First-principles data

monoclinic Nb₂SiTe₄ [No. 14] / r²SCAN+rVV10 / elastic constant (C46) 2.5 GPa
hilgardite-type B₅BrCa₂O₉ / r²SCAN / elastic constant (C44) 62.4 GPa / elastic constant (C55) 53.3 GPa / elastic constant (C66) 24.1 GPa
tetragonal lanthanum zirconium iridium germanide La₂ZrIr₄Ge₃ [No. 115] / r²SCAN / elastic constant (C11) 226 GPa / elastic constant (C12) 118 GPa / elastic constant (C13) 120 GPa / elastic constant (C33) 227 GPa / elastic constant (C44) 49.8 GPa / elastic constant (C66) 75.9 GPa
tetragonal Co₄NiIn₅ intermetallic [No. 123] / r²SCAN / elastic constant (C11) 170 GPa / elastic constant (C12) 84.4 GPa / elastic constant (C13) 87.0 GPa / elastic constant (C33) 172 GPa / elastic constant (C44) 80.5 GPa / elastic constant (C66) 78.6 GPa